an extra Ni atom in amorphous SiBCN with 8% H, mean over cells' lowest sites by r2SCAN+rVV10 on r2SCAN geometries (remark: not checked against measurements; the glass is a bond-switching model; the guest binds to a flaw of the glass in some cells) => (1−/0) charge transition level above the VBM 1.97 eV
amorphous indium gallium oxide with an atomic In:Ga ratio of 1:5, In atom (neighbours O at 2.06, 2.08, 2.15, 2.18 and 2.23 Å; nearest metal Ga at 3.06 Å; 2.29 Å from the defect) at an O vacancy (charge +2; the missing O was bonded to 1 In and 2 Ga; nearest metals Ga at 2.1 Å, In at 2.3 Å, Ga at 3.1 Å, Ga at 3.5 Å and In at 3.6 Å) by LAK on r2SCAN geometries (remark: such values missed their lab check, which had only other elements; a learned potential made the glass) => ¹¹⁵In quadrupolar coupling constant C_Q 187 MHz, quadrupolar asymmetry parameter ηQ 0.68
amorphous GeO2, one He atom, at one cell's bottleneck, in a ring of 7 Ge and 7 O atoms, centred 2.27 Å from the nearest atom of the undisturbed glass, closest contact He to O 2.55 Å by rev-vdW-DF2 on r2SCAN+rVV10 geometries (remark: not checked against measurements; a learned potential made the glass) => ETS − E_gas for permeation (TS: highest point of the easiest path through the glass, gas: free-gas reference state) 0.14 eV, Ea for diffusion (highest transition state on the easiest route through the glass vs. the most stable site) 0.20 eV
layered hexagonal ZnS doped with 33.3 cat% Mg, held flat, fully relaxed, single Zn32Mg16S48 SQS by DFT-LDA (remark: not checked against measurements) => energy above the wurtzite phase 247.6 meV per formula unit
SiC (P6_3mc), C interstitial at the Si core of the vacancy-type Frank partial, 4H polytype, b = 1/4[0001], line direction ⟨11-20⟩, fault plane (0001), lowest-energy core found, one defect every 12.3 Å along the line by HSE06 on r2SCAN geometries (remark: the same calculation in r2SCAN missed its lab check in Si; may include the metastable core's own relaxation) => segregation energy to the dislocation with EF at VBM + 0.59 eV, sign chosen so that positive means attraction 5.41 eV, segregation energy to the dislocation with EF at VBM + 2.27 eV, sign chosen so that positive means attraction 6.02 eV
AlH(CH3)2(ad) → Al(CH3)2(ad) + H(ad) on Al/Ir-terminated IrAl(110) precovered with 3.9 × 10¹⁴ Al atoms/cm², surface cell area 1.02 nm² by harmonic transition-state theory on RPBE//rev-vdW-DF2 (remark: it may split as it lands; no saddle was found on the path) => log10 of the forward rate constant in s⁻¹ at 200 °C 12.8, log10 of the forward rate constant in s⁻¹ at 300 °C 13.1, log10 of the forward rate constant in s⁻¹ at 400 °C 13.1
Ag-for-Mo substitution in a freestanding 2H-phase MoTe2 monolayer by HSE (remark: such values missed their lab check) => (0/1+) charge transition level above the VBM 0.27 eV, (0/1+) charge transition level below the CBM 1.30 eV, (+1/0) charge transition level relative to the vacuum level -4.95 eV, (1−/0) charge transition level above the VBM 0.94 eV, (1−/0) charge transition level below the CBM 0.63 eV, (0/-1) charge transition level relative to the vacuum level -4.27 eV
a-SiO2 with a free-OH surface coverage of 1.4 groups/nm², etch step (*O)SiF3 + HCl(g) → *OH + SiClF3(g) (HCl breaking the last Si-O back bond; once the site has reacted with 2 HF), initial d(Si-F) = 1.56, 1.57, 1.58 Å and d(Si-O) = 1.59 Å at the reacting Si, 1.59 Å bond broken, cell area 1.45 nm² by HSE06-D3(BJ)//r2SCAN+rVV10 (remark: one patch of a glass that a learned potential made; one site of one small amorphous model; the surface is metastable, as it has a lower form) => calculated initial thin-slab band gap including surface states 7.06 eV, highest occupied level of the slab relative to the vacuum level before reaction -9.25 eV, pre-reaction lowest unoccupied energy level of the slab with respect to vacuum -2.19 eV, calculated band gap Eg of the thin slab after reaction (surface states included, any gas-phase product removed) 7.10 eV, vacuum-referenced energy of the slab's highest occupied state after reaction and desorption of any volatile product -9.24 eV, E_LUMO − E_vac of the slab (after the step, any gaseous product desorbed) -2.14 eV